DFT results

Crystal & Space group & Case & Functional & Remark & Result \\
\hline
Pb3Sn2Se3S2 & Cm & - & LAK & doubtful: it includes the strain energy of another functional's geometry & formation energy -0.55 eV per atom \\
ZnPd4Mn(010) & P21/m, No. 11 & 4.1 Å film & LDA & not the ground state & density of states within about 0.2 eV of the Fermi level 0.429 states/eV per atom; largest spin moment on one atom 4.325 μB \\
Sn2CdNi & P-3m1, No. 164 & - & PBE & doubtful: it includes the strain energy of another functional's geometry & formation energy -0.10 eV per atom \\
Al5Ta3 & P4/mmm, No. 123 & germanium incorporated on the aluminum sublattice (Ge_Al) (next to 6 Al and 6 Ta), 1 in 20 & LDA & - & density of states within about 0.4 eV of the Fermi level 0.475 states/eV per atom \\
ZnK4As2(11-20) & R-3m, No. 166 & 5.7 Å film & PBE0@PBE & - & calculated band gap 1.73 eV \\
CoSc3C4(100) & Immm, No. 71 & 3.4 Å film & PBEsol & - & density of states within about 0.2 eV of the Fermi level 0.894 states/eV per atom \\
ordered Hf0.75Zr0.25O2 & Pmm2, No. 25 & neutral interstitial oxygen (O_i), 24-atom cell, from the pure elements & MACE-MPA-0 (machine-learned potential) & - & formation energy 2.10 eV \\
Al2AsSb & R3m & neutral H interstitial, 28-atom cell, from the pure elements & r²SCAN & doubtful & formation energy 1.19 eV \\